Computed values

clean VN(100), recoil ejection of N from the surface, 0.67 nm² slab at 0 K, N launched along the outward normal from 0.09 Å below the top atom, 5 bonds to substrate V | r2SCAN molecular dynamics (remark: not checked against measurements; r2SCAN probably overstates the slab's magnetism; from the kinematics of one elastic head-on hit from behind, so not a sputtering threshold) | E_min for He ions to deliver the threshold recoil: 11.4 eV | E_min for Ne ions to deliver the threshold recoil: 8.14 eV | E_min for Ar ions to deliver the threshold recoil: 10.2 eV | E_min for Kr ions to deliver the threshold recoil: 16.0 eV | E_min for Xe ions to deliver the threshold recoil: 22.6 eV | critical electron-beam energy for recoil ejection: 48.0 keV
hydroxylated monoclinic HfO2(-111), with 2.3 terminal OH and 2.3 bridging OH per nm², then modified (OH replaced by Cl: 0.8 per nm²), recoil ejection of Hf from the surface, kick along the outward normal to the Hf atom, which has 6 Hf-O and 1 Hf-Cl bonds to the surface and lies 1.91 Å below the highest atom, 1.31 nm² cell at 0 K | r2SCAN molecular dynamics (remark: not checked against measurements; may be off, as the trajectory didn't conserve energy well; it passes close to another atom; from the kinematics of one elastic head-on hit from behind, so not a sputtering threshold) | E_min for He ions to deliver the threshold recoil: 270 eV | E_min for Ne ions to deliver the threshold recoil: 63.4 eV | E_min for Ar ions to deliver the threshold recoil: 38.7 eV | E_min for Kr ions to deliver the threshold recoil: 26.6 eV | E_min for Xe ions to deliver the threshold recoil: 23.7 eV | critical electron-beam energy for recoil ejection: 967 keV
adsorbate-free Pt(111), recoil ejection of Pt from the surface, out-of-plane outward kick to the highest-lying Pt, surface bonds 9 Pt-Pt, 0.80 nm² cell, T 0 K | r2SCAN molecular dynamics (remark: this method missed its lab check on differences between elements' cohesive energies; r2SCAN probably overstates the slab's magnetism; from the kinematics of one elastic head-on hit from behind, so not a sputtering threshold) | E_min for He ions to deliver the threshold recoil: 94.9 eV | E_min for Ne ions to deliver the threshold recoil: 22.0 eV | E_min for Ar ions to deliver the threshold recoil: 13.2 eV | E_min for Kr ions to deliver the threshold recoil: 8.89 eV | E_min for Xe ions to deliver the threshold recoil: 7.77 eV | critical electron-beam energy for recoil ejection: 459 keV